DFT results

Tb3Ru4Al12 in No. 194 | r2SCAN meta-GGA | Tb 5d orbital occupancy per atom: 2.3 | Tb 5d-band center vs. E_F (occupied states): -2.29 eV | Ru 4d orbital occupancy per atom: 7.7 | Ru 4d-band center vs. E_F (occupied states): -2.31 eV | Al 3p orbital occupancy per atom: 2.1 | Al 3p-band center vs. E_F (occupied states): -3.41 eV